Computed values

formula & space group & system & functional & remark & result \\
\hline
norrishite (KLiMn$_2$Si$_4$O$_{12}$) & - & - & the RPA on formation and cohesion (on r2SCAN's orbitals) & from α-Mn and O2 molecules & RPA energy of formation ΔE$_f$ -2.727 eV atom⁻¹ \\
Sr$_4$RuNbO$_8$ & Cmmm & - & r2SCAN meta-GGA & - & E$_{form}$ -2.79 eV atom⁻¹ \\
Ge$_2$Rh$_2$Tb & I4/mmm & (105) face & r2SCAN meta-GGA & - & work function Φ 4.00 eV \\
NbAu & Cmme & compare: elements & RPBE & - & V$_0$ (RPBE) 18.32 Å3/atom; E$_{form}$ (GGA-RPBE) -0.116 eV atom⁻¹ \\